{"formula": "Sb (0001)/MoO₂ (010) (tugarinovite type) interface", "xc": "r²SCAN+rVV10", "ideal work of separation [J m-2]": 0.35, "work of adhesion (limited to the metal's work of cohesion) [J m-2]": 0.35, "interfacial separation [angstrom]": 2.62}
{"formula": "cubic CaF₂ (111) with a hexagonal Ru (0001) overlayer", "xc": "r²SCAN+rVV10", "remark": "this method failed a lab check: work of separation", "ideal work of separation [J m-2]": 0.58}